InAlPAs (P3m1), +4.5% shear strain between [1-100] and [0001] | PBE0 | computed smallest direct gap 2.322 eV
GeLaO5Sc (C2/c) | DFT (LDA) | computed band gap 3.97 eV